First-principles data

When a full inhibitor layer of butanal (bound by butanal → C4H8O*) on amorphous Al2O3 with 7.2 OH per nm² (1.11 nm² cell, 4.5 molecules per nm²) is calculated with r2SCAN+rVV10 (remark: one patch of a glass that a learned potential made; the slab has a lower form; this layer may not form), the absolute energy of the slab's highest occupied level (vs. vacuum) is -5.39 eV and the conduction band minimum of the slab relative to vacuum is -1.56 eV.